DFT results

Q: What does optB88-vdW//rev-vdW-DF2 give for the surface step Al(C2H5)3* + RuCl4* → Al(C2H5)3Cl* + RuCl3* on the aluminum-terminated (100) face of RuAl (remark: this method puts whole depositions too far uphill; a pose with a barely broken bond is lower; a bond is so stretched that an adsorbate may be little more than its pieces)?
A: The Δ_rE for separately adsorbed species is -0.06 eV.

Task: estimate the r2SCAN+rVV10 result for the etch step *NbF + *F → NbF2(g) (the Nb is an adatom, and takes F from the terrace) on Nb(110) with 0.8 F per nm² on its terrace (1.23 nm² cell) (remark: not checked against measurements).
Answer: reaction energy with the adsorbed products as the final state -0.33 eV

Task: estimate the PBE0-D3(BJ) on r2SCAN+rVV10 geometries result for the reaction Hf-O + NH3 → Hf-NH2 + H-O of one molecule with one Hf-O bond in amorphous HfSiO4 (at one 2.11 Å bond picked as typical, with the attacked Hf bonded to 6 O, and the leaving O to 1 Si and 2 Hf at angles of 92° and 135° to the bond) (remark: the same calculation in r2SCAN+rVV10 missed its lab check on reaction energies; a learned potential made the glass; other bonds change too; the search is unsure in glasses with a metal; the attacked bond doesn't fully break).
Answer: E(product) − E(empty glass) − E(free molecule) 1.37 eV

Q: What does rev-vdW-DF2 give for CH2CH* → CH2C* + H* on Co/Si-terminated CoSi(100) (remark: not checked against measurements)?
A: The Δ_rE for separately adsorbed species is 0.77 eV.

Task: estimate the optB88-vdW//rev-vdW-DF2 result for the reaction Rh(EtCp)* → Rh* + (EtCp)* on Rh(111) (remark: this method puts whole depositions too far uphill).
Answer: Δ_rE for separately adsorbed species 0.25 eV

Q: What does optB88-vdW//rev-vdW-DF2 give for the reaction SiI3N(C(CH3)(NCH3))(CH3)* → Me-amd* + SiI3* on Si-terminated IrSi(011) (axes b < a < c) (Me-amd: N,N'-dimethylacetamidinate) (remark: not checked against measurements; a lower, chelated state may have been missed)?
A: The Δ_rE for separately adsorbed species is -1.81 eV.

Q: What does rev-vdW-DF2 give for the reaction SiN(CH3)2* → N(CH3)2* + Si* on Ni/Si-terminated NiSi(111) (remark: not checked against measurements)?
A: The Δ_rE for separately adsorbed species is -0.32 eV.

Q: What does optB88-vdW//rev-vdW-DF2 give for the reaction W((CH3)3CN)2(N(CH3)2)2* → W((CH3)3CN)2(CH3NCH2)(N(CH3)2)* + H* on Si-terminated tetragonal WSi2(112) (remark: this method puts whole depositions too far uphill)?
A: The Δ_rE for separately adsorbed species is -0.36 eV.